We ran transition-state theory on r2SCAN+rVV10 on the reaction P-O + HCl → P-Cl + H-O of one molecule with one P-O bond in phosphosilicate glass with one P to eight Si (modelled as Si32P4O74) (at one 1.6 Å bond picked for a low transition state, with the attacked P bonded to 4 O, and the leaving O to 2 P at an angle of 133° to the bond) (remark: not checked against measurements; the glass is a bond-switching model; other bonds change too; the highest of 2 saddles; rough, as the saddle's unstable mode wasn't resolved; a higher saddle may lie on the way; no tunnelling or back reaction) and found that its base-10 logarithm of the ZPE-inclusive rate prefactor in s⁻¹ at 25 °C is 11.3, its log10 of the first-order rate constant in s⁻¹ at 400 °C for a molecule adjacent to the bond is 0.4, its log10 of the reaction rate per bond in s⁻¹ at 400 °C, in equilibrium with the gas at 1 bar is -5.1, its base-10 logarithm of the ZPE-inclusive rate prefactor in s⁻¹ at 400 °C is 11.8, its log10 of the first-order rate constant in s⁻¹ at 900 °C for a molecule adjacent to the bond is 5.4 and its log10 of the reaction rate per bond in s⁻¹ at 900 °C, in equilibrium with the gas at 1 bar is -0.9.
When the reaction B-O + NH3 → B-NH2 + H-O of one molecule with one B-O bond in Si28B6P4O75 glass (a borophosphosilicate with Si, B and P in the atomic proportions 14:3:2) (at one 1.38 Å bond picked for a low transition state, with the attacked B bonded to 3 O, and the leaving O to 1 B and 1 P at an angle of 140° to the bond) is calculated with transition-state theory on r2SCAN+rVV10 (remark: not checked against measurements; the glass is a bond-switching model; other bonds change too; no tunnelling or back reaction), the base-10 logarithm of the ZPE-inclusive rate prefactor in s⁻¹ at 900 °C is 13.0.
We ran transition-state theory on r2SCAN+rVV10 on the reaction Si-N + H2 → Si-H + H-N of one molecule with one Si-N bond in a-SiOCN containing 11 at.% H (Si40O40N18C10H14 cell) (at one 1.75 Å bond picked for a low product, with the attacked Si bonded to 2 O and 2 N, and the leaving N to 3 Si at angles of 125° and 126° to the bond) (remark: not checked against measurements; the glass is a bond-switching model; no tunnelling or back reaction) and found that its base-10 logarithm of the ZPE-inclusive rate prefactor in s⁻¹ at 900 °C is 9.0.
We ran transition-state theory on r2SCAN+rVV10 on the reaction Al-O + H2O → Al-OH + H-O of one molecule with one Al-O bond in Al2SiO5 (amorphous) (at one 1.8 Å bond picked as typical, with the attacked Al bonded to 4 O, and the leaving O to 3 Al at angles of 123° and 127° to the bond) (remark: not checked against measurements; a learned potential made the glass; other bonds change too; the attacked bond doesn't fully break; no tunnelling or back reaction) and found that its base-10 logarithm of the ZPE-inclusive rate prefactor in s⁻¹ at 25 °C is 14.2, its base-10 logarithm of the ZPE-inclusive rate prefactor in s⁻¹ at 400 °C is 13.8 and its base-10 logarithm of the ZPE-inclusive rate prefactor in s⁻¹ at 900 °C is 13.7.
When the reaction Si-CH3 + NH3 → Si-NH2 + CH4 of one molecule with one Si-CH3 bond in methyl-terminated OSG (SiCOH) with Me/Si ≈ 0.67 (Si27C18O45H54 cell) (at one 1.83 Å bond picked as typical, with the attacked Si bonded to 3 O and 1 C, and the leaving C to 3 H and 1 Si at angles of 108°, 111° and 113° to the bond) is calculated with transition-state theory on r2SCAN+rVV10 (remark: not checked against measurements; the glass is a bond-switching model; no tunnelling or back reaction), the base-10 logarithm of the ZPE-inclusive rate prefactor in s⁻¹ at 25 °C is 14.2, the log10 of the first-order rate constant in s⁻¹ at 400 °C for a molecule adjacent to the bond is -6.2, the log10 of the reaction rate per bond in s⁻¹ at 400 °C, in equilibrium with the gas at 1 bar is -11.2, the base-10 logarithm of the ZPE-inclusive rate prefactor in s⁻¹ at 400 °C is 13.0, the log10 of the first-order rate constant in s⁻¹ at 900 °C for a molecule adjacent to the bond is 1.6 and the log10 of the reaction rate per bond in s⁻¹ at 900 °C, in equilibrium with the gas at 1 bar is -3.9.
We ran transition-state theory on r2SCAN+rVV10 on the reaction Si-O + HF → Si-F + H-O of one molecule with one Si-O bond in amorphous SiOₓ with x = 1.5 (modelled as Si44O66) (at one 1.63 Å bond picked as typical, with the attacked Si bonded to 3 O and 1 Si, and the leaving O to 2 Si at an angle of 137° to the bond) (remark: not checked against measurements; the glass is a bond-switching model; no tunnelling or back reaction) and found that its base-10 logarithm of the ZPE-inclusive rate prefactor in s⁻¹ at 25 °C is 12.2, its log10 of the first-order rate constant in s⁻¹ at 400 °C for a molecule adjacent to the bond is 0.8, its log10 of the reaction rate per bond in s⁻¹ at 400 °C, in equilibrium with the gas at 1 bar is -1.9, its base-10 logarithm of the ZPE-inclusive rate prefactor in s⁻¹ at 400 °C is 12.0, its log10 of the first-order rate constant in s⁻¹ at 900 °C for a molecule adjacent to the bond is 5.5 and its log10 of the reaction rate per bond in s⁻¹ at 900 °C, in equilibrium with the gas at 1 bar is 1.3.
When the reaction Si-OH + H2 → Si-H + H2O of one molecule with one Si-OH bond in SiO2 glass with six Si atoms per OH group (represented by Si36O75H6) (at one 1.6 Å bond picked for a low product, with the attacked Si bonded to 4 O, and the leaving O to 1 H and 1 Si at an angle of 118° to the bond) is calculated with transition-state theory on r2SCAN+rVV10 (remark: not checked against measurements; the glass is a bond-switching model; the highest of 2 saddles; no tunnelling or back reaction), the base-10 logarithm of the ZPE-inclusive rate prefactor in s⁻¹ at 900 °C is 8.4.
We ran transition-state theory on r2SCAN+rVV10 on the reaction Si-O + H2O → Si-OH + H-O of one molecule with one Si-O bond in Si2N2O (amorphous) (at one 1.64 Å bond picked as typical, with the attacked Si bonded to 1 O and 3 N, and the leaving O to 2 Si at an angle of 128° to the bond) (remark: not checked against measurements; a learned potential made the glass; the attacked bond doesn't fully break; no tunnelling or back reaction) and found that its base-10 logarithm of the ZPE-inclusive rate prefactor in s⁻¹ at 25 °C is 12.5, its log10 of the first-order rate constant in s⁻¹ at 400 °C for a molecule adjacent to the bond is -7.1, its log10 of the reaction rate per bond in s⁻¹ at 400 °C, in equilibrium with the gas at 1 bar is -13.3, its base-10 logarithm of the ZPE-inclusive rate prefactor in s⁻¹ at 400 °C is 12.0, its log10 of the first-order rate constant in s⁻¹ at 900 °C for a molecule adjacent to the bond is 0.8 and its log10 of the reaction rate per bond in s⁻¹ at 900 °C, in equilibrium with the gas at 1 bar is -5.6.
We ran transition-state theory on r2SCAN+rVV10 on the reaction Hf-O + H2O → Hf-OH + H-O of one molecule with one Hf-O bond in HfSiO4 (amorphous) (at one 2.1 Å bond picked for a low transition state, with the attacked Hf bonded to 5 O, and the leaving O to 3 Hf at angles of 97° and 108° to the bond) (remark: not checked against measurements; a learned potential made the glass; the attacked bond doesn't fully break; no tunnelling or back reaction) and found that its base-10 logarithm of the ZPE-inclusive rate prefactor in s⁻¹ at 25 °C is 14.9, its base-10 logarithm of the ZPE-inclusive rate prefactor in s⁻¹ at 400 °C is 13.8 and its base-10 logarithm of the ZPE-inclusive rate prefactor in s⁻¹ at 900 °C is 13.4.
We ran transition-state theory on r2SCAN+rVV10 on the reaction Si-CH3 + HF → Si-F + CH4 of one molecule with one Si-CH3 bond in hydrogenated amorphous silicon carbide (a-SiC:H, 42 at.% H, Si40C44H60 cell) (at one 1.89 Å bond picked for a low product, with the attacked Si bonded to 4 C, and the leaving C to 3 H and 1 Si at angles of 104°, 109° and 122° to the bond) (remark: not checked against measurements; the glass is a bond-switching model; no tunnelling or back reaction) and found that its base-10 logarithm of the ZPE-inclusive rate prefactor in s⁻¹ at 25 °C is 13.3, its log10 of the first-order rate constant in s⁻¹ at 400 °C for a molecule adjacent to the bond is -1.5, its log10 of the reaction rate per bond in s⁻¹ at 400 °C, in equilibrium with the gas at 1 bar is -4.8, its base-10 logarithm of the ZPE-inclusive rate prefactor in s⁻¹ at 400 °C is 12.5, its log10 of the first-order rate constant in s⁻¹ at 900 °C for a molecule adjacent to the bond is 4.2 and its log10 of the reaction rate per bond in s⁻¹ at 900 °C, in equilibrium with the gas at 1 bar is -0.2.
We ran transition-state theory on r2SCAN+rVV10 on the reaction Si-N + H2 → Si-H + H-N of one molecule with one Si-N bond in amorphous hydrogenated silicon carbonitride (a-SiCN:H) containing 39 at.% hydrogen (Si36N22C28H54 model) (at one 1.75 Å bond picked for a low transition state, with the attacked Si bonded to 2 N and 2 C, and the leaving N to 1 H and 2 Si at angles of 108° and 115° to the bond) (remark: not checked against measurements; the glass is a bond-switching model; the highest of 2 saddles; the attacked bond doesn't fully break; no tunnelling or back reaction) and found that its base-10 logarithm of the ZPE-inclusive rate prefactor in s⁻¹ at 25 °C is 9.4, its log10 of the first-order rate constant in s⁻¹ at 400 °C for a molecule adjacent to the bond is -3.3, its log10 of the reaction rate per bond in s⁻¹ at 400 °C, in equilibrium with the gas at 1 bar is -6.0, its base-10 logarithm of the ZPE-inclusive rate prefactor in s⁻¹ at 400 °C is 9.3, its log10 of the first-order rate constant in s⁻¹ at 900 °C for a molecule adjacent to the bond is 1.9 and its log10 of the reaction rate per bond in s⁻¹ at 900 °C, in equilibrium with the gas at 1 bar is -0.8.
We ran transition-state theory on r2SCAN+rVV10 on the reaction Si-O + H2O → Si-OH + H-O of one molecule with one Si-O bond in OSG network (SiCOH) of composition Si22C22O33H66 with as many CH3 groups as silicon atoms (at one 1.62 Å bond picked as typical, with the attacked Si bonded to 3 O and 1 C, and the leaving O to 2 Si at an angle of 168° to the bond) (remark: not checked against measurements; the glass is a bond-switching model; no tunnelling or back reaction) and found that its base-10 logarithm of the ZPE-inclusive rate prefactor in s⁻¹ at 25 °C is 13.6, its log10 of the first-order rate constant in s⁻¹ at 400 °C for a molecule adjacent to the bond is 1.6, its log10 of the reaction rate per bond in s⁻¹ at 400 °C, in equilibrium with the gas at 1 bar is -4.3, its base-10 logarithm of the ZPE-inclusive rate prefactor in s⁻¹ at 400 °C is 12.6, its log10 of the first-order rate constant in s⁻¹ at 900 °C for a molecule adjacent to the bond is 5.9 and its log10 of the reaction rate per bond in s⁻¹ at 900 °C, in equilibrium with the gas at 1 bar is -0.4.
We ran transition-state theory on r2SCAN+rVV10 on the reaction Y-O + H2O → Y-OH + H-O of one molecule with one Y-O bond in Y2Si2O7 (amorphous) (at one 2.32 Å bond picked for a low transition state, with the attacked Y bonded to 8 O, and the leaving O to 1 Si and 2 Y at angles of 100° and 163° to the bond) (remark: not checked against measurements; a learned potential made the glass; other bonds change too; the attacked bond doesn't fully break; no tunnelling or back reaction) and found that its base-10 logarithm of the ZPE-inclusive rate prefactor in s⁻¹ at 25 °C is 14.5, its base-10 logarithm of the ZPE-inclusive rate prefactor in s⁻¹ at 400 °C is 13.6 and its base-10 logarithm of the ZPE-inclusive rate prefactor in s⁻¹ at 900 °C is 13.3.
We ran transition-state theory on r2SCAN+rVV10 on the reaction Si-O + H2S → Si-SH + H-O of one molecule with one Si-O bond in SiO2 (amorphous) (at one 1.61 Å bond picked as typical, with the attacked Si bonded to 4 O, and the leaving O to 2 Si at an angle of 158° to the bond) (remark: not checked against measurements; a learned potential made the glass; no tunnelling or back reaction) and found that its base-10 logarithm of the ZPE-inclusive rate prefactor in s⁻¹ at 900 °C is 11.5.
We ran transition-state theory on r2SCAN+rVV10 on the reaction Si-C + HF → Si-F + H-C of one molecule with one Si-C bond in organosilicate glass (SiCOH) with CH2 as a quarter of its bridges (modelled as Si32C16O48H32) (at one 1.86 Å bond picked as typical, with the attacked Si bonded to 2 O and 2 C, and the leaving C to 2 H and 2 Si at angles of 107°, 110° and 115° to the bond) (remark: not checked against measurements; the glass is a bond-switching model; no tunnelling or back reaction) and found that its base-10 logarithm of the ZPE-inclusive rate prefactor in s⁻¹ at 900 °C is 12.5.
We ran transition-state theory on r2SCAN+rVV10 on the reaction Si-O + HF → Si-F + H-O of one molecule with one Si-O bond in amorphous SiOₓ with x = 1.75 (modelled as Si40O70) (at one 1.63 Å bond picked for a low product, with the attacked Si bonded to 4 O, and the leaving O to 2 Si at an angle of 139° to the bond) (remark: not checked against measurements; the glass is a bond-switching model; no tunnelling or back reaction) and found that its base-10 logarithm of the ZPE-inclusive rate prefactor in s⁻¹ at 900 °C is 11.9.
We ran transition-state theory on r2SCAN+rVV10 on the reaction Si-O + HF → Si-F + H-O of one molecule with one Si-O bond in Si30C10O55H30 model of organosilicate glass (SiCOH) with a methyl-to-silicon ratio of 1:3 (at one 1.6 Å bond picked as typical, with the attacked Si bonded to 4 O, and the leaving O to 2 Si at an angle of 164° to the bond) (remark: not checked against measurements; the glass is a bond-switching model; the highest of 2 saddles; a higher saddle may lie on the way; no tunnelling or back reaction) and found that its base-10 logarithm of the ZPE-inclusive rate prefactor in s⁻¹ at 900 °C is 12.0.
When the reaction Si-O + HF → Si-F + H-O of one molecule with one Si-O bond in borosilicate glass with an atomic ratio B:Si = 4:15 (modeled as Si30B8O72) (at one 1.63 Å bond picked as typical, with the attacked Si bonded to 4 O, and the leaving O to 2 Si at an angle of 126° to the bond) is calculated with transition-state theory on r2SCAN+rVV10 (remark: not checked against measurements; the glass is a bond-switching model; the highest of 2 saddles; no tunnelling or back reaction), the base-10 logarithm of the ZPE-inclusive rate prefactor in s⁻¹ at 900 °C is 11.8.
We ran transition-state theory on r2SCAN+rVV10 on the reaction Si-O + H2O → Si-OH + H-O of one molecule with one Si-O bond in amorphous Zn2SiO4 (at one 1.6 Å bond picked for a low transition state, with the attacked Si bonded to 4 O, and the leaving O to 1 Si and 1 Zn at an angle of 109° to the bond) (remark: not checked against measurements; a learned potential made the glass; other bonds change too; the highest of 2 saddles; includes the molecule's move from another atom, where it may react more easily; no tunnelling or back reaction) and found that its base-10 logarithm of the ZPE-inclusive rate prefactor in s⁻¹ at 25 °C is 13.4, its base-10 logarithm of the ZPE-inclusive rate prefactor in s⁻¹ at 400 °C is 13.4 and its base-10 logarithm of the ZPE-inclusive rate prefactor in s⁻¹ at 900 °C is 13.5.
When the reaction Si-O + H2O → Si-OH + H-O of one molecule with one Si-O bond in amorphous Si4O5N2 (at one 1.64 Å bond picked for a low transition state, with the attacked Si bonded to 3 O and 1 N, and the leaving O to 2 Si at an angle of 94° to the bond) is calculated with transition-state theory on r2SCAN+rVV10 (remark: not checked against measurements; a learned potential made the glass; no tunnelling or back reaction), the base-10 logarithm of the ZPE-inclusive rate prefactor in s⁻¹ at 900 °C is 11.8.
When the reaction Si-N + NH3 → Si-NH2 + H-N of one molecule with one Si-N bond in a-SiBCN containing 8 at.% H (Si28B24N54C8H10 cell) (at one 1.74 Å bond picked as typical, with the attacked Si bonded to 4 N, and the leaving N to 1 B and 2 Si at angles of 116° and 121° to the bond) is calculated with transition-state theory on r2SCAN+rVV10 (remark: not checked against measurements; the glass is a bond-switching model; other bonds change too; the attacked bond doesn't fully break; no tunnelling or back reaction), the base-10 logarithm of the ZPE-inclusive rate prefactor in s⁻¹ at 25 °C is 15.5, the base-10 logarithm of the ZPE-inclusive rate prefactor in s⁻¹ at 400 °C is 14.2 and the base-10 logarithm of the ZPE-inclusive rate prefactor in s⁻¹ at 900 °C is 13.8.
We ran transition-state theory on r2SCAN+rVV10 on the reaction Si-O + H2O → Si-OH + H-O of one molecule with one Si-O bond in CaMgSi2O6 (amorphous) (at one 1.61 Å bond picked for a low transition state, with the attacked Si bonded to 4 O, and the leaving O to 1 Si and 3 Ca at angles of 94°, 105° and 136° to the bond) (remark: not checked against measurements; a learned potential made the glass; other bonds change too; the highest of 2 saddles; includes the molecule's move from another atom, where it may react more easily; the attacked bond doesn't fully break; no tunnelling or back reaction) and found that its base-10 logarithm of the ZPE-inclusive rate prefactor in s⁻¹ at 25 °C is 12.5, its base-10 logarithm of the ZPE-inclusive rate prefactor in s⁻¹ at 400 °C is 12.8 and its base-10 logarithm of the ZPE-inclusive rate prefactor in s⁻¹ at 900 °C is 12.9.
When the reaction B-N + H2 → B-H + H-N of one molecule with one B-N bond in non-crystalline sp² BN (at one 1.48 Å bond picked for a low transition state, with the attacked B bonded to 3 N, and the leaving N to 3 B at angles of 102° and 143° to the bond) is calculated with transition-state theory on r2SCAN+rVV10 (remark: not checked against measurements; the glass is a bond-switching model; the highest of 3 saddles; the H passes by way of another atom; no tunnelling or back reaction), the base-10 logarithm of the ZPE-inclusive rate prefactor in s⁻¹ at 25 °C is 9.6, the log10 of the first-order rate constant in s⁻¹ at 400 °C for a molecule adjacent to the bond is 7.0, the log10 of the reaction rate per bond in s⁻¹ at 400 °C, in equilibrium with the gas at 1 bar is 4.4, the base-10 logarithm of the ZPE-inclusive rate prefactor in s⁻¹ at 400 °C is 9.8, the log10 of the first-order rate constant in s⁻¹ at 900 °C for a molecule adjacent to the bond is 8.1 and the log10 of the reaction rate per bond in s⁻¹ at 900 °C, in equilibrium with the gas at 1 bar is 5.3.
We ran transition-state theory on r2SCAN+rVV10 on the reaction Se-Se + HF → Se-F + H-Se of one molecule with one Se-Se bond in GeSe2 (amorphous) (at one 2.41 Å bond picked for a low transition state and for a low product, with the attacked Se bonded to 1 Ge and 1 Se, and the leaving Se to 1 Ge and 1 Se at an angle of 86° to the bond) (remark: not checked against measurements; a learned potential made the glass; no tunnelling or back reaction) and found that its base-10 logarithm of the ZPE-inclusive rate prefactor in s⁻¹ at 25 °C is 12.9, its log10 of the first-order rate constant in s⁻¹ at 400 °C for a molecule adjacent to the bond is 1.1, its log10 of the reaction rate per bond in s⁻¹ at 400 °C, in equilibrium with the gas at 1 bar is -0.8, its base-10 logarithm of the ZPE-inclusive rate prefactor in s⁻¹ at 400 °C is 11.7, its log10 of the first-order rate constant in s⁻¹ at 900 °C for a molecule adjacent to the bond is 5.3 and its log10 of the reaction rate per bond in s⁻¹ at 900 °C, in equilibrium with the gas at 1 bar is 1.9.
We ran transition-state theory on r2SCAN+rVV10 on the reaction Ti-O + H2O → Ti-OH + H-O of one molecule with one Ti-O bond in amorphous SrTiO3 (at one 1.8 Å bond picked for a low transition state, with the attacked Ti bonded to 5 O, and the leaving O to 1 Ti and 3 Sr at angles of 100°, 100° and 106° to the bond) (remark: not checked against measurements; a learned potential made the glass; other bonds change too; includes the molecule's move from another atom, where it may react more easily; rough, as the saddle's unstable mode wasn't resolved; the attacked bond doesn't fully break; a higher saddle may lie on the way; no tunnelling or back reaction) and found that its base-10 logarithm of the ZPE-inclusive rate prefactor in s⁻¹ at 25 °C is 13.0, its base-10 logarithm of the ZPE-inclusive rate prefactor in s⁻¹ at 400 °C is 13.2 and its base-10 logarithm of the ZPE-inclusive rate prefactor in s⁻¹ at 900 °C is 13.4.
When the reaction Si-H + H2 → Si-H + H2 of one molecule with one Si-H bond in a-SiN:H ([H] = 20 at.%, cell composition Si44N62H26) (at one 1.47 Å bond picked as typical, with the attacked Si bonded to 1 H and 3 N, and the leaving H to 1 Si) is calculated with transition-state theory on r2SCAN+rVV10 (remark: not checked against measurements; the glass is a bond-switching model; other bonds change too; no tunnelling or back reaction), the base-10 logarithm of the ZPE-inclusive rate prefactor in s⁻¹ at 25 °C is 11.6, the log10 of the first-order rate constant in s⁻¹ at 400 °C for a molecule adjacent to the bond is -8.5, the log10 of the reaction rate per bond in s⁻¹ at 400 °C, in equilibrium with the gas at 1 bar is -13.7, the base-10 logarithm of the ZPE-inclusive rate prefactor in s⁻¹ at 400 °C is 11.4, the log10 of the first-order rate constant in s⁻¹ at 900 °C for a molecule adjacent to the bond is -0.2 and the log10 of the reaction rate per bond in s⁻¹ at 900 °C, in equilibrium with the gas at 1 bar is -5.1.
We ran transition-state theory on r2SCAN+rVV10 on the reaction C=C + HF → C(F)-CH of one molecule with one C=C bond in a-C:H with 36 at.% H (modeled as C96H54) (at one 1.35 Å bond picked for a low transition state, with the attacked C bonded to 3 C, and the double bond's other C to 3 C at angles of 109° and 115° to the bond) (remark: not checked against measurements; the glass is a bond-switching model; no tunnelling or back reaction) and found that its base-10 logarithm of the ZPE-inclusive rate prefactor in s⁻¹ at 900 °C is 12.4.
We ran transition-state theory on r2SCAN+rVV10 on the reaction Ge-O + HF → Ge-F + H-O of one molecule with one Ge-O bond in GeO2 (amorphous) (at one 1.75 Å bond picked as typical, with the attacked Ge bonded to 4 O, and the leaving O to 2 Ge at an angle of 132° to the bond) (remark: not checked against measurements; a learned potential made the glass; other bonds change too; rough, as the saddle's unstable mode wasn't resolved; the attacked bond doesn't fully break; no tunnelling or back reaction) and found that its base-10 logarithm of the ZPE-inclusive rate prefactor in s⁻¹ at 25 °C is 12.3, its log10 of the first-order rate constant in s⁻¹ at 400 °C for a molecule adjacent to the bond is 6.0, its log10 of the reaction rate per bond in s⁻¹ at 400 °C, in equilibrium with the gas at 1 bar is 2.2, its base-10 logarithm of the ZPE-inclusive rate prefactor in s⁻¹ at 400 °C is 11.5, its log10 of the first-order rate constant in s⁻¹ at 900 °C for a molecule adjacent to the bond is 8.1 and its log10 of the reaction rate per bond in s⁻¹ at 900 °C, in equilibrium with the gas at 1 bar is 3.4.
We ran transition-state theory on r2SCAN+rVV10 on the reaction Si-N + NH3 → Si-NH2 + H-N of one molecule with one Si-N bond in Hf2Si2O5N2 (amorphous) (at one 1.72 Å bond picked as typical, with the attacked Si bonded to 2 O and 2 N, and the leaving N to 3 Si at angles of 109° and 128° to the bond) (remark: not checked against measurements; a learned potential made the glass; other bonds change too; the attacked bond doesn't fully break; no tunnelling or back reaction) and found that its base-10 logarithm of the ZPE-inclusive rate prefactor in s⁻¹ at 25 °C is 15.6, its base-10 logarithm of the ZPE-inclusive rate prefactor in s⁻¹ at 400 °C is 14.2 and its base-10 logarithm of the ZPE-inclusive rate prefactor in s⁻¹ at 900 °C is 13.9.
We ran transition-state theory on r2SCAN+rVV10 on the reaction Si-O + H2 → Si-H + H-O of one molecule with one Si-O bond in amorphous fluorinated silicon oxide (SiOF) with 7 at.% fluorine (simulation cell Si36F8O68) (at one 1.62 Å bond picked for a low transition state, with the attacked Si bonded to 1 F and 3 O, and the leaving O to 2 Si at an angle of 122° to the bond) (remark: not checked against measurements; the glass is a bond-switching model; no tunnelling or back reaction) and found that its base-10 logarithm of the ZPE-inclusive rate prefactor in s⁻¹ at 900 °C is 10.0.
When the reaction Si-Si + H2O → Si-OH + H-Si of one molecule with one Si-Si bond in SiN:H (Si-rich, amorphous, H content 13 at.%, model Si52N56H16) (at one 2.6 Å bond picked for a low transition state, with the attacked Si bonded to 2 N and 2 Si, and the leaving Si to 1 N and 3 Si at angles of 109°, 112° and 126° to the bond) is calculated with transition-state theory on r2SCAN+rVV10 (remark: not checked against measurements; the glass is a bond-switching model; no tunnelling or back reaction), the base-10 logarithm of the ZPE-inclusive rate prefactor in s⁻¹ at 900 °C is 12.0.
We ran transition-state theory on r2SCAN+rVV10 on the reaction Si-C + H2O → Si-OH + H-C of one molecule with one Si-C bond in Si42C10O64 model of amorphous silicon oxycarbide containing 9 at.% carbon and no hydrogen (at one 1.87 Å bond picked as typical, with the attacked Si bonded to 2 O and 2 C, and the leaving C to 4 Si at angles of 101°, 105° and 127° to the bond) (remark: not checked against measurements; the glass is a bond-switching model; no tunnelling or back reaction) and found that its base-10 logarithm of the ZPE-inclusive rate prefactor in s⁻¹ at 25 °C is 14.5, its log10 of the first-order rate constant in s⁻¹ at 400 °C for a molecule adjacent to the bond is -3.7, its log10 of the reaction rate per bond in s⁻¹ at 400 °C, in equilibrium with the gas at 1 bar is -12.2, its base-10 logarithm of the ZPE-inclusive rate prefactor in s⁻¹ at 400 °C is 13.3, its log10 of the first-order rate constant in s⁻¹ at 900 °C for a molecule adjacent to the bond is 3.1 and its log10 of the reaction rate per bond in s⁻¹ at 900 °C, in equilibrium with the gas at 1 bar is -4.9.